Simulation summary

r2SCAN meta-GGA gives tetragonal BaLaN5Zr2 (#123) a calculated band gap of 0.00 eV. DFT (PBEsol) gives a (100) slab of tetragonal CoFe5Mn2 (#107) (5.9 Å slab) a surface energy of 3.05 J/m2. HISS gives a (0001) slab of hexagonal In3ScTi3 (#176) (11.7 Å slab) a density of states within about 0.2 eV of the Fermi level of 0.467 states/eV per atom. HSE06 hybrid DFT predicts that a (100) slab of orthorhombic Ga2MgPtSr (#44) (4.4 Å slab) (remark: doubtful: it includes the strain energy of another functional's geometry) has a surface energy of 0.83 J/m2. r²SCAN+D4 predicts that cubic Cu4InYb (#216) has a density of states within about 0.4 eV of the Fermi level of 0.439 states/eV per atom. HSE06 hybrid DFT predicts that a neutral Al vacancy in Hf2Cr3Al (R-3m) (24-atom cell, from the pure elements) (remark: doubtful: it includes the strain energy of another functional's geometry) has a formation energy of 4.15 eV. r2SCAN meta-GGA gives a (100) slab of tetragonal BaSe4TiZn (#125) (12.2 Å slab) an ionization potential of 6.04 eV. r²SCAN+SOC gives the Sn_{Y}× defect in tetragonal Mg2NSnY (#123) (30-atom supercell, referenced to the pure elements) a formation energy of 4.59 eV. HSE06 hybrid DFT predicts that rhombohedral BGa4P4Sb (#160) has a density of states within about 0.2 eV of the Fermi level of 0.040 states/eV per atom. r2SCAN meta-GGA predicts that monoclinic LiNa4O4Ru (#5) has a volume of 13.3 Å³/atom. DFT (PBEsol) predicts that the Ti_{Y} defect (next to 3 Ca, 12 Mg and 1 Y) in trigonal CaMg8Y3 (#156) (1-in-9 replacement) has a density of states within about 0.4 eV of the Fermi level of 1.010 states/eV per atom, a spin polarisation near the Fermi level of 5.51 % and a largest spin moment on one atom of 1.836 μB. DFT-LDA gives trigonal AlRuZr (#157) a density of states within about 0.4 eV of the Fermi level of 0.695 states/eV per atom.